HSE06 + Boltzmann transport with a constant relaxation time gives C15 LaPt₂ (Fd-3m) (r2SCAN structure) (remark: the same calculation in r2SCAN missed its lab check on Hall coefficients for a constant mean free path) an initial slope dρ_H/dB of the ordinary Hall resistivity at 295 K (negative if electron-like) of 17.7 ×10⁻¹⁰ m³/C.

r2SCAN-D4//PBE0-D3(BJ) gives the gas-phase reaction In(dmae)3 → In(dmae)2 + dmae (dmae: 2-dimethylaminoethoxo) (remark: not checked against measurements) a bond dissociation enthalpy, ΔH_298 of 296.3 kJ/mol.

r2SCAN on r2SCAN+rVV10 geometries gives an unsupported 8-cation-layer HfO₂ (112) slab cleaved from the tetragonal P42/nmc phase (indexed on a 3.6 × 3.6 × 5.2 Å cell, with 1 NH3 taken up on each face per 36 Å² cell) (remark: not checked against measurements; it may have no barrier to the lower form; sensitive to the arrangement of H; only metastable) a vacuum-level difference ΔE_vac between the two sides (absolute value) of 0.01 eV.

a mean-field microkinetic model on RPBE//rev-vdW-DF2 (worse than guessing on published processes) predicts that the Mo((CH₃)₃CN)2(N(CH₃)₂)2/purge/SiH(CH₃)₃/purge sequence for thermal ALD of Mo on Mo(110) (doses: 10 Pa for 2 s then 100 Pa for 10 s, with 5 s purges) (remark: this model missed its lab check; the model has no sink for the precursor's carbon, so any that stays limits growth; saturation is unsure, as dense layers rebuild the surface; no growth of Mo, with solid C favoured; that may be false, as this functional puts deposition too far uphill; not yet steady) has a net Mo growth per cycle at 200 °C of 0.00 atoms/nm².